With RPBE, we obtain for ScZr4N5 (I4/m) a hydrogen adsorption energy calculated with the RPBE functional of -0.01 eV.

Calculations on a (321) slab of Ni₂B (dinickel boride) (I4/mcm) (treated as non-magnetic) with RPBE yield a surface energy σ of 2.00 J/m2.